Simulation summary

Compound & Space group & System & Functional & Remark & Result \\
\hline
Sc$_{3}$Ru & I$\bar{4}$2m & - & PBEsol & - & formation energy -0.31 eV/atom \\
Na$_{3}$LuTiO$_{5}$ & C2 & - & HSE06 & - & static dielectric constant 19.5 \\
CsLa(SeO$_{4}$)$_{2}$ & P2$_{1}$/c & - & r²SCAN & - & electronic permittivity 2.84; lowest optical vibration at Γ 34 cm⁻¹; highest vibration at Γ, with the longitudinal shift 926 cm⁻¹ \\
Ca$_{3}$SiH$_{2}$ & Cmcm & - & HSE06 & - & calculated least direct gap 0.82 eV; density 2.04 g/cm³; energy above competing phases 25 meV/atom \\
KScSeS & R3m & - & r2SCAN+rVV10 & - & net magnetic moment 0.00 μB/atom \\
HgSn$_{2}$S$_{5}$ & P2$_{1}$/m & - & r2SCAN+rVV10 & - & volume 22.7 Å³/atom \\
Li3RaHg2 & P6/mmm & - & r²SCAN & - & ratio of the second-greatest to the greatest of the three principal plasma energies 0.79 \\
NaC8 & R3m & - & r2SCAN+rVV10 & - & formation energy 0.03 eV/atom \\
KCu$_{4}$Se$_{3}$ & P4/mmm & - & r²SCAN & - & highest vibration at Γ, without the longitudinal shift 196 cm⁻¹; lowest optical vibration 41 cm⁻¹; frequency of K in step with its own copies 95 cm⁻¹ \\
ScAlF$_{6}$ & R$\bar{3}$ & temperature: 300 & Boltzmann equation in PET-MAD (on a structure that the potential relaxed and DFT didn't) & - & mean lattice thermal conductivity at 300 K by the Boltzmann equation in a learned potential 5.20 W/(m K); lattice thermal conductivity in its best direction at 300 K by the Boltzmann equation in a learned potential 6.20 W/(m K); lattice thermal conductivity in its worst direction at 300 K by the Boltzmann equation in a learned potential 4.70 W/(m K); ratio of the best direction's lattice thermal conductivity to the worst's at 300 K by the Boltzmann equation in a learned potential 1.31; mean lattice thermal conductivity with one isotope of each element at 300 K by the Boltzmann equation in a learned potential 5.20 W/(m K); mean width of the phonons, as a share of their frequency, at 300 K by the Boltzmann equation in a learned potential 2.4 % \\
CsAuBrCl$_{2}$ & I4/mmm & - & r2SCAN+rVV10 with independent particles and HSE06's gap, where absorption reaches 1 per μm & by direct transitions alone, 0.05 eV above the indirect gap & photon energy at which absorption reaches 1 per μm 1.14 eV \\
Rb$_{2}$ZrS$_{3}$ & Cmcm & gap: HSE06, wavelength: 589, thickness: 500 & r2SCAN+rVV10 with independent particles and HSE06's gap & - & electronic permittivity by independent particles 4.39 \\
RbCaI3 & Pnma & - & r2SCAN+rVV10 & - & calculated band gap 3.88 eV \\
Cs$_{2}$TiH$_{6}$ & R32 & - & r²SCAN & - & change of the mean refractive index with pressure 94.12 10⁻³ per GPa; largest Brillouin figure n⁷p²/ρv 694.7 10⁻⁹ m² s/kg \\
monoclinic GaAlO3 & C2/m & - & r²SCAN & - & calculated Kane energy of the transition across the least direct gap 2.69 eV \\
Pd$_{2}$OCl$_{2}$ & I4$_{1}$/amd & - & HSE06 & - & calculated band gap 2.47 eV \\